Calculated properties

Crystal; Space group; Case; lab value; Theory; Remark; Surface energy [J/m2]
(100) In3GaAlSb5 surface; Imm2, no. 44; 9.0 Å slab; -; DFT-HSE06; -; 0.46
(110) ScNiAl4 surface; P21/m, no. 11; 3.8 Å slab; -; MACE-MPA-0 (machine-learned potential); -; 1.47
(11-20) wurtzite AlP surface; -; 3.9 Å slab; -; revTPSS; doubtful: it includes the strain energy of another functional's geometry; 0.74
(010) MgPtPd4 surface; Cmmm, no. 65; 17.4 Å slab; -; DFT-HSE06; doubtful: it includes the strain energy of another functional's geometry; 1.45
(11-20) RbFeO6I surface; P312, no. 149; 5.0 Å slab; -; DFT-r2SCAN; -; 0.65
Ni4Al; I4/m; (001) surface, 5.3 Å film; -; DFT (LDA); doubtful: it includes the strain energy of another functional's geometry; 2.80
ZnTe; P42/mnm; (100) surface, 14.8 Å film; ZnTe (F-43m): surface energy 0.56 J/m² ((110) face, fracture energy, fracture experiments); DFT-r2SCAN; -; 0.19
(100) TiRhPtZn surface; I-4m2, no. 119; 8.0 Å slab; -; DFT-r2SCAN; -; 2.33
BaRhPtIn2; P4/nmm; (100) surface, 9.3 Å film; -; DFT-r2SCAN; -; 0.86
CaSiN2; I-42d; (110) surface, 3.7 Å film; -; DFT (LDA); doubtful: it includes the strain energy of another functional's geometry; 1.89
(11-20) CsY2TlSe4 surface; P-6m2, no. 187; 6.2 Å slab; -; SevenNet-l3i5 (machine-learned potential); -; 0.51
(001) Hf2ZrCN2 surface; Immm, no. 71; 9.7 Å slab; -; DFT-HSE06; doubtful: it includes the strain energy of another functional's geometry; 2.90
(100) Ti3AuAl2 surface; Cmmm, no. 65; 3.9 Å slab; -; DFT-HSE06; doubtful: it includes the strain energy of another functional's geometry; 1.93
(010) AgInZrTe3 surface; P21/m, no. 11; 10.2 Å slab; -; HISS; doubtful: it includes the strain energy of another functional's geometry; 0.37
(11-20) PdNi7 surface; R-3m, no. 166; 5.0 Å slab; -; MEAM (force field); -; 1.92
(001) Sc2MoO6 surface; P42/mnm, no. 136; 13.9 Å slab; -; DFT-PBEsol; -; 1.34
(11-20) In5AsSb4 surface; R-3m, no. 166; 4.2 Å slab; -; DFT-HSE06; doubtful: it includes the strain energy of another functional's geometry; 0.23
LaPtGe3; I4mm; (100) surface, 6.7 Å film; -; HISS; doubtful: it includes the strain energy of another functional's geometry; 0.91
(10-10) Ti5Si surface; R32, no. 155; 8.6 Å slab; -; DFT-HSE06; doubtful: it includes the strain energy of another functional's geometry; 2.24
(100) Cs2AuBr7 surface; I4/mmm, no. 139; 11.9 Å slab; -; DFT-r2SCAN; -; 0.10
CaZr4Zn5; P4/mmm; (101) surface, 6.6 Å film; -; GAM; doubtful: it includes the strain energy of another functional's geometry; 1.85
(001) Ga4SiO8 surface; C2/m, no. 12; 15.1 Å slab; -; PBEsol+D3(BJ); doubtful: it includes the strain energy of another functional's geometry; 1.93
(110) MoNiCu2 surface; P4mm, no. 99; 5.5 Å slab; -; DFT-PBEsol; -; 2.52
Ni4Cu3Al; I4/mmm; (100) surface, 7.2 Å film; -; N12; doubtful: it includes the strain energy of another functional's geometry; 2.04
Rb2ZrBr6; Fm-3m; (111) surface, 6.1 Å film; -; DFT-HSE06; -; 0.04
CaAuSb; P63mc; (10-10) surface, 16.1 Å film; -; DFT-r2SCAN; -; 0.85
(001) La2Sb surface; Pnma, no. 62; 21.0 Å slab; -; DFT-r2SCAN; -; 0.84
(11-20) KTlAu2Te2 surface; P-3m1, no. 164; 9.3 Å slab; -; DFT-HSE06; doubtful: it includes the strain energy of another functional's geometry; 0.21
(110) Ti4MoBi surface; C2/m, no. 12; 12.9 Å slab; -; HSEsol; doubtful: it includes the strain energy of another functional's geometry; 1.94
(010) Pb2SSe surface; Fmmm, no. 69; 15.0 Å slab; -; DFT-HSE06; doubtful: it includes the strain energy of another functional's geometry; 0.19
Ag3AsS4; Pmn21; (100) surface, 15.5 Å film; -; DFT-HSE06; -; 0.23
(10-10) Sc4AgCu2Ga surface; R-3m, no. 166; 6.7 Å slab; -; r2SCAN+D3(BJ); -; 1.77